Calculated properties

With r²SCAN, we obtain for AlIn2PdPtRhZr3 (Pm) a bulk modulus B_0 of 144 GPa.

With GGA-PBEsol, we obtain for AgCu5Sb2Sn2 (Pm) a bulk modulus B_0 of 98 GPa.

Calculations on ordered ZrHf2Se0.5S0.5 (Amm2) with GGA-PBEsol yield a bulk modulus B_0 of 133 GPa.

With GGA-PBEsol, we obtain for SrMgP2O7 (strontium magnesium diphosphate) (C2) a bulk modulus B_0 of 97 GPa.

Calculations on Ca2MnBiO6 (C2/m) with GGA-PBEsol (remark: not the ground state) yield a bulk modulus B_0 of 143 GPa.

With r²SCAN, we obtain for BrClGeI2Rb2 (Immm) a bulk modulus B_0 of 17 GPa.

Calculations on ordered Ta0.5Nb0.5As (Pc) with r²SCAN yield a bulk modulus B_0 of 179 GPa.

In the lab, CuGe2P3 (E1, F-43m) shows a bulk modulus of 86.7 GPa. With PET-OMAD-S (machine-learned potential), we obtain for CuGe2P3 (Cc) a bulk modulus B_0 of 87 GPa.